{"formula": "rutile tin dioxide", "case": "Ni dopant on a Sn site (Ni_Sn), charge -2, spin 1, about D2h symmetry, nucleus: Sn with 6 O at 2.01 to 2.10 Å, 3.14 Å from the atom with the most spin, mean of 2 alike", "xc": "HSE06", "remark": "the isotropic part lacks core polarization", "tin-119 hyperfine tensor eigenvalue with the smallest absolute value [MHz]": 29.7, "¹¹⁹Sn HFC tensor principal value (second largest in magnitude) [MHz]": 31.5, "largest-magnitude principal value of the ¹¹⁹Sn hyperfine tensor [MHz]": 33.8}
{"formula": "diamond (carbon)", "case": "Sn-vacancy complex (Sn_C–V_C), charge -1, spin 1/2, about C2h symmetry, nucleus: Sn with 6 C at 2.08 to 2.09 Å, part of the defect, 2.09 Å from the atom with the most spin", "xc": "HSE06", "remark": "the isotropic part lacks core polarization", "tin-119 hyperfine tensor eigenvalue with the smallest absolute value [MHz]": 961, "¹¹⁹Sn HFC tensor principal value (second largest in magnitude) [MHz]": 1011, "largest-magnitude principal value of the ¹¹⁹Sn hyperfine tensor [MHz]": 1015}